Calculated properties

Within r2SCAN+rVV10, C₁₂H₂₀CuN₁₂Na₂O₁₈ in No. 2 is found to have an effective electron mass in the a direction of 24 m₀.
Within r2SCAN+rVV10, Cl4 Cs2 I2 Pa1 in No. 139 is found to have an in-plane (ab) electron effective mass of 21 m₀ and a c-axis electron effective mass of 3.8 m₀.
Rb3LiCd2H8 in P-3m1 was studied in DFT-r2SCAN, where its in-plane (ab) electron effective mass equals 0.59 m₀ and its c-axis electron effective mass equals 0.48 m₀.
Cr1 Mo1 O7 V1 in No. 2 was studied in r2SCAN+U, where its effective electron mass along a direction 48° from [010] equals 4.3 m₀, its electron effective mass at 29° from the normal to the bc plane equals 8.6 m₀ and its electron effective mass in a direction tilted 43 degrees from the c axis equals 21 m₀.
Within DFT-r2SCAN, Na5 S4 Tl1 in No. 11 is found to have a conduction-band effective mass along b of 0.34 m₀, a me* at 14° from a of 0.41 m₀ and an electron effective mass in a direction tilted 14 degrees from the perpendicular to the ab plane of 0.48 m₀.
C12H5Cl2N5O7 in P-1 was studied in r2SCAN+rVV10, where its electron effective mass at 4° from [101] equals 4.5 m₀, its electron effective mass at 14° from [110] equals 13 m₀ and its electron effective mass at 23° from [11̄1̄] equals 18 m₀.
C₃H₉N₃O₂ in No. 19 was studied in r2SCAN+rVV10, where its effective electron mass in the a direction equals 2.3 m₀, its conduction-band effective mass along b equals 5.5 m₀ and its c-axis electron effective mass equals 24 m₀.
TbOAt in P4/nmm was studied in r2SCAN+rVV10, where its in-plane (ab) electron effective mass equals 2.2 m₀ and its c-axis electron effective mass equals 0.92 m₀.
Within r2SCAN+rVV10, TlSnCl3 in Cmcm is found to have an effective electron mass in the a direction of 0.29 m₀, a conduction-band effective mass along b of 0.55 m₀ and a c-axis electron effective mass of 1.4 m₀.
Be1 Br4 K1 Tl1 in No. 11 was studied in r2SCAN+rVV10, where its conduction-band effective mass along b equals 1.3 m₀, its me* at 11° from a equals 2.4 m₀ and its electron effective mass in a direction tilted 11 degrees from the perpendicular to the ab plane equals 2.9 m₀.
Within r2SCAN+rVV10, Cl8 Ga2 In1 Na1 in No. 147 is found to have an in-plane (ab) electron effective mass of 1.0 m₀ and a c-axis electron effective mass of 6.8 m₀.
B8 O1 in No. 6 was studied in DFT-r2SCAN, where its electron effective mass in a direction tilted 4 degrees from the perpendicular to the ab plane equals 0.62 m₀, its conduction-band effective mass along b equals 0.71 m₀ and its me* at 4° from a equals 1.2 m₀.
Within r2SCAN+U, magnesium manganite in No. 88 is found to have an in-plane (ab) electron effective mass of 1.6 m₀ and a c-axis electron effective mass of 1.8 m₀.
Br2 Cs1 F7 in No. 14 was studied in DFT-r2SCAN, where its electron effective mass at 15° from [101̄] equals 9.3 m₀ and its conduction-band effective mass along b equals 35 m₀.
Within r2SCAN+U+rVV10, Au1 Br8 Fe2 Tl1 in No. 2 is found to have an electron effective mass in a direction tilted 14 degrees from the c axis of 12 m₀, an electron effective mass at 15° from [11̄0] of 29 m₀ and an electron effective mass at 17° from [111̄] of 41 m₀.
Within r2SCAN+rVV10, C6H4B2O4 in Pbca is found to have a c-axis electron effective mass of 4.3 m₀ and an effective electron mass in the a direction of 9.2 m₀.
I6 Ti1 U1 in No. 12 was studied in r2SCAN+U+rVV10, where its electron effective mass in a direction tilted 10 degrees from the perpendicular to the ab plane equals 0.88 m₀ and its me* at 10° from a equals 6.2 m₀.
FrAs4O6I in P6/mmm was studied in r2SCAN+rVV10, where its in-plane (ab) electron effective mass equals 0.32 m₀ and its c-axis electron effective mass equals 1.0 m₀.
Within DFT-r2SCAN, Hg1 O8 Os1 Y2 in No. 65 is found to have a conduction-band effective mass along b of 0.88 m₀, an effective electron mass in the a direction of 1.2 m₀ and a c-axis electron effective mass of 3.1 m₀.
Within DFT-r2SCAN, SrVHTeO6 in P21/c is found to have a conduction-band effective mass along b of 1.7 m₀, a c-axis electron effective mass of 22 m₀ and an electron effective mass m* parallel to the reciprocal axis a* of 36 m₀.
Within r2SCAN+U, Mg1 O10 P2 V2 in No. 1 is found to have an electron effective mass in a direction tilted 5 degrees from the c axis of 2.2 m₀, an electron effective mass at 19° from the normal to the bc plane of 14 m₀ and an electron effective mass at 20° from [11̄0] of 36 m₀.
Within DFT-r2SCAN, Cs2SnF6 in P-3m1 is found to have an in-plane (ab) electron effective mass of 0.67 m₀ and a c-axis electron effective mass of 0.69 m₀.
BaAu2SiS4 in I222 was studied in r2SCAN+rVV10, where its effective electron mass in the a direction equals 0.27 m₀, its conduction-band effective mass along b equals 0.38 m₀ and its c-axis electron effective mass equals 0.41 m₀.
CaMgAsCl in R-3m was studied in r2SCAN+rVV10, where its in-plane (ab) electron effective mass equals 0.33 m₀ and its c-axis electron effective mass equals 1.1 m₀.
PaSbS4 in C2/m was studied in r2SCAN+rVV10, where its c-axis electron effective mass equals 2.0 m₀, its conduction-band effective mass along b equals 2.3 m₀ and its electron effective mass m* parallel to the reciprocal axis a* equals 37 m₀.
C₅H₆FN₃O₃ in No. 11 was studied in r2SCAN+rVV10, where its effective electron mass in the a direction equals 2.4 m₀, its conduction-band effective mass along b equals 5.1 m₀ and its c-axis electron effective mass equals 18 m₀.
Within r2SCAN+rVV10, Cl8 H2 Na1 Sb1 in No. 12 is found to have a conduction-band effective mass along b of 2.2 m₀, a c-axis electron effective mass of 4.3 m₀ and an electron effective mass m* parallel to the reciprocal axis a* of 8.4 m₀.
Within r2SCAN+rVV10, As4 Na4 Sr3 in No. 71 is found to have a conduction-band effective mass along b of 0.23 m₀, an effective electron mass in the a direction of 0.88 m₀ and a c-axis electron effective mass of 6.9 m₀.
Tl2GeF4 in Fmm2 was studied in DFT-r2SCAN, where its effective electron mass in the a direction equals 0.28 m₀, its c-axis electron effective mass equals 0.61 m₀ and its conduction-band effective mass along b equals 2.7 m₀.
Ba2 N2 Ni1 in No. 139 was studied in DFT-r2SCAN, where its in-plane (ab) electron effective mass equals 0.44 m₀ and its c-axis electron effective mass equals 0.82 m₀.
niobium oxytribromide in No. 113 was studied in r2SCAN+rVV10, where its in-plane (ab) electron effective mass equals 4.9 m₀ and its c-axis electron effective mass equals 8.7 m₀.
Within r2SCAN+rVV10, C₃₈H₃₄N₆O₂ in No. 2 is found to have an effective electron mass along a direction 3° from [010] of 0.97 m₀ and an electron effective mass at 3° from the normal to the bc plane of 34 m₀.